Computed values

Formula, Symmetry, Method, Result
triclinic BiAg2Cl2F3, "P-1, #2", HSE, net magnetic moment 0.00 μB/atom
hexagonal Ir3W3C2, "P-6m2, #187", r²SCAN, volume 12.6 Å³/atom